Computed values

Cu2IrO5 (space group C2/c); r2SCAN meta-GGA; field gradient Vzz (Cu): -8.44 ×10²¹ V/m²; field gradient's asymmetry (Cu): 0.72; quadrupole coupling size (Cu): 44.9 MHz; highest NQR line (Cu): 24.3 MHz
Pd3Zn (space group No. 221); r2SCAN meta-GGA; field gradient Vzz (Pd): -1.04 ×10²¹ V/m²; field gradient's asymmetry (Pd): 0.00; quadrupole coupling size (Pd): 16.6 MHz; highest NQR line (Pd): 4.97 MHz; field gradient Vzz (Zn): 0.00 ×10²¹ V/m²